First-principles data

* orthorhombic tridymite (SiO2) (C2221, orthorhombic), ε = +2% along [010], all other strain components zero: GGA-PBE (remark: doubtful) direction-averaged hole mass m_h (harmonic mean) 2.622 mₑ
* CsK2ScV2O8 (P-3m1, trigonal): revPBE calculated minimum direct band gap 3.212 eV